Q: What does HSE06 give for the (010) surface of GaAlAsSb (Cm) (13.3 Å film)?
A: The work function is 4.53 eV.

Q: What does r2SCAN give for Sb substituting for Se (site 3 of 4) in TiMo3Se8 (Pmm2) (1 in 16)?
A: The density of states within about 0.4 eV of the Fermi level is 0.497 states/eV per atom.

Task: estimate the LDA result for tetragonal CaRuSn (100) (P4/nmm) (t_film = 13.5 Å).
Answer: calculated band gap 0.00 eV

Q: What does HISS give for the (001) surface of MoAl4 (I4/m) (10.5 Å film)?
A: The calculated band gap is 0.00 eV.

Task: estimate the SG4 result for cubic ScRhCuAl (110) (F-43m) (t_film = 10.9 Å).
Answer: work function 3.86 eV

Task: estimate the r²SCAN+SOC result for orthorhombic Mg2LaPt (010) (Cmcm) (t_film = 5.2 Å) (remark: doubtful: it includes the strain energy of another functional's geometry).
Answer: surface energy 0.86 J/m2

Q: What does PBEsol give for tetragonal KIn2ClBr2 (I4/mmm)?
A: The hole mass (harmonic mean over directions) is 0.308 m_e, the shear modulus (Hill average) is 7.02 GPa, the Young's modulus (Hill average) is 18.90 GPa, the elastic constant C11 is 30.55 GPa and the elastic constant C12 is 23.69 GPa.

Task: estimate the HSE06+D3(BJ) result for As substituting for S (site 4 of 4) in W3MoS4Se2Te2 (P3m1) (1 in 16) (remark: doubtful: it includes the strain energy of another functional's geometry).
Answer: substitution energy 1.72 eV

Task: estimate the r2SCAN result for monoclinic BaCuCrS3 (P21/m).
Answer: formation energy -1.34 eV/atom

Task: estimate the PET-OMat-S (machine-learned potential) result for Cd substituting for Au (14-fold site) in LaScAu4In2 (R-3m) (1 in 16).
Answer: substitution energy 0.66 eV

Q: What does HSE06 give for the (11-20) face of rhombohedral zinc monoselenide (ZnSe) (R3m) (t_film = 9.9 Å)?
A: The surface energy is 0.33 J/m2.
Experiment gives ZnSe (F-43m) a surface energy of 0.6 J/m² ((110) face, fracture energy, fracture experiments).

Task: estimate the PBEsol result for a Pb(Ga) center in tetragonal Sc2ZnGa (P4/mmm) (substitution level 1/8).
Answer: substitution energy 0.72 eV

Q: What does r2SCAN give for orthorhombic ZrTiTa2Si8 (Pmm2)?
A: The lattice constant a is 3.570 Å, the lattice constant b is 3.596 Å and the lattice constant c is 14.13 Å.

Task: estimate the HSE06 result for cubic NH4At (P-43m).
Answer: calculated smallest direct gap 3.515 eV

Task: estimate the PBEsol+SOC result for monoclinic HAlSO5 (C2/c).
Answer: calculated widest gap near the Fermi level 5.763 eV and calculated gap between filled and empty levels 5.763 eV

Q: What does DSH give for a neutral O vacancy (site 1 of 2) in YGe2TaO8 (I-4) (24-atom cell)?
A: The calculated widest gap near the Fermi level is 3.932 eV and the calculated gap between filled and empty levels is 3.932 eV.

Task: estimate the WC result for monoclinic LiAgHgSiSe4 (Pc).
Answer: mean electron effective mass 0.14 m_e

Q: What does r2SCAN give for the (010) surface of Pd2InSb (P21/c) (9.4 Å film) (remark: doubtful)?
A: The density of states within about 0.2 eV of the Fermi level is 0.474 states/eV per atom.

Task: estimate the optPBE-vdW result for rhombohedral Ge2Si5C5Sn2 (R3m).
Answer: density of states within about 0.4 eV of the Fermi level 0.133 states/eV per atom

Q: What does HSE03 give for ramsdellite titanium(IV) oxide (100) (t_film = 18.8 Å) (remark: doubtful: it includes the strain energy of another functional's geometry)?
A: The surface energy is 0.53 J/m2.
When TiO2 (rutile, P42/mnm) is measured, the mean surface energy is 2.2 J/m² (surface enthalpy).

Task: estimate the PBEsol result for trigonal ZrTa2Pt2Se10 (P3m1).
Answer: density of states within about 0.4 eV of the Fermi level 0.331 states/eV per atom

Q: What does WC give for a Hf(Sc) center (14-fold site) in rhombohedral Sc4RuInGa2 (R-3m) (substitution level 1/16)?
A: The density of states within about 0.4 eV of the Fermi level is 0.500 states/eV per atom.

Q: What does r2SCAN give for a neutral S interstitial in CdZn4SSe4 (I-4m2) (30-atom cell)?
A: The calculated widest gap near the Fermi level is 1.462 eV and the calculated gap between filled and empty levels is 1.462 eV.

Q: What does PBEsol give for a Sn(Ga) center in monoclinic La2Ni3Ga2 (P21/m) (substitution level 1/8)?
A: The density of states within about 0.4 eV of the Fermi level is 0.669 states/eV per atom.